SnSc2Te4 (space group R-3m)
functional: rVV10
hole mass (harmonic mean over directions): 0.538 m_e